DFT results

Calculations on the (100) surface of Mo3CoNi2Si3 [Imm2] (3.7 Å film) with HSE yield a calculated electronic band gap of 0.00 eV.

Calculations on an atomically thin sheet of PtHfS₃Se with GGA-PBEsol (remark: doubtful) yield an EA of 5.20 eV.

Calculations on a (001)-cut slab of NaP (~10 Å thick, outermost Na replaced by Li) with GGA-PBEsol yield an ionization potential of 3.63 eV.

Calculations on cobalt substituting for nickel (site 2 of 3) in tetragonal Ni₃RuTi₄ [P4/mmm] (site fraction 1/12) with r²SCAN (remark: doubtful: the cells may be in different spin or electronic states, so their differences needn't come from the stated change) yield an a-axis length of 4.290 angstrom, a unit-cell edge length c of 5.944 angstrom, a mean dopant–neighbour distance over the 8 closest atoms of 2.612 angstrom and a lattice volume change on a per-atom basis of 0.292 %.

With LDA+U+SOC, we obtain for a neutral gadolinium vacancy in cubic Fe₂Gd [Fd3̄m] (24-atom supercell) a density of electronic states g(E) within roughly 0.4 eV on either side of the Fermi level of 1.294 states/eV per atom, a total spin moment per cell of 72.44 μB, a largest local spin magnetic moment μ_spin of 6.776 μB and a highest atom-resolved orbital moment m_L in absolute value of 0.044 μB.

Calculations on an atomically thin sheet of hexagonal GeI₂ [P6₃mc] (thickness 1 layer) with rev-vdW-DF2 yield an EA of 3.60 eV.

Calculations on tetragonal SnGa₆ [P4/nbm] with SCAN+rVV10 (remark: doubtful) yield a density of electronic states g(E) within roughly 0.4 eV on either side of the Fermi level of 0.364 states/eV per atom.

With r²SCAN+rVV10, we obtain for tin substituting for gallium (site 1 of 2) in tetragonal Ga₂Ir₂Fe₂TiHf [P4̄m2] (site fraction 1/8) (remark: doubtful) a total spin moment per cell of 0.960 μB and a largest local spin magnetic moment μ_spin of 1.233 μB.

Calculations on CaAl2Si2-type Mg₂BaAs₂ [P3̄m1] with DFT-LDA yield a calculated E_g^dir of 1.354 eV.

With r²SCAN, we obtain for tetragonal In₁₂PtPdCa₂ [I4/mmm] a density of electronic states g(E) within roughly 0.4 eV on either side of the Fermi level of 0.306 states/eV per atom and a mixing energy relative to CaPdIn₆ and CaPtIn₆ in the P4/mmm structure of 1.099 meV per atom.

Calculations on As2O3 [C2] with PBEsol+D3(BJ) yield a calculated electronic band gap of 3.28 eV. Experimentally, As2O3 (phase not stated) has a band gap of 4.0 eV (approximate value).

Calculations on a neutral chromium vacancy (site 2 of 2) in rhombohedral Cr₂MnGeSe₆ [R3] (30-site supercell, all Δμ = 0 relative to the elemental phases) with HSE (remark: doubtful: it includes the strain energy of another functional's geometry) yield a ΔE_f of 3.06 eV.

Calculations on HfCo6Zn5 [Cmmm] with GGA-PBEsol yield a Debye temperature derived from elastic moduli of 410.6 K.

Calculations on the (100) surface plane of orthorhombic ZnAg₂Ca₃ [Cmmm] (d_slab = 7.7 Å) with GGA-PBEsol yield a work function of 2.93 eV.

With r²SCAN, we obtain for the (010) surface plane of monoclinic MoHfSb₄ [Cm] (d_slab = 9.0 Å) a work function of 4.46 eV.

Calculations on a neutral tin vacancy in orthorhombic SnCuScS₃ [Cmc2₁] (36-atom supercell) with GGA-PBEsol yield a calculated widest band gap in the vicinity of the Fermi level of 1.196 eV and a calculated gap between the highest occupied and lowest unoccupied levels of 0.000 eV.

With r²SCAN, we obtain for tetragonal GaPt₂Fe [I4/mmm] a density of electronic states g(E) within roughly 0.4 eV on either side of the Fermi level of 0.447 states/eV per atom, a spin polarisation near the Fermi level of -53.61 % and a largest local spin magnetic moment μ_spin of 3.180 μB.

With GGA-PBEsol, we obtain for the (110) surface plane of tetragonal Co₅Hf₄Y [P4/mmm] (d_slab = 8.9 Å) a work function of 3.85 eV.

With PET-OMat-S (machine-learned potential), we obtain for the (101̄0) surface plane of trigonal Ga₂Ni₃Mn [P3̄m1] (d_slab = 3.5 Å) a γ_surf of 1.67 J/m².

Calculations on the neutral nitrogen interstitial in hexagonal AgEuP [P6₃/mmc] (24-site supercell, all Δμ = 0 relative to the elemental phases) with SevenNet-0 (machine-learned potential) yield a ΔE_f of 0.63 eV.

Calculations on monoclinic AlInS₂ [C2] with HSE yield a calculated electronic band gap of 1.91 eV.

Calculations on monoclinic Ba₂SiS₄ [P2₁/m] with r²SCAN yield an average volume per atom of 27.3 Å^3/atom.

Calculations on cadmium substituting for bismuth in tetragonal Bi₂O₂Se [I4/mmm] (site fraction 1/10) with r²SCAN yield a largest local spin magnetic moment μ_spin of 0.198 μB.

Calculations on the (100) surface plane of orthorhombic Sn₂RhLa [Cmcm] (d_slab = 9.0 Å) with r²SCAN yield a mean distance to the closest neighbouring atom of 2.742 angstrom, a slab thickness between the outermost nuclei of 7.482 angstrom and a minimum interatomic distance of 2.564 angstrom.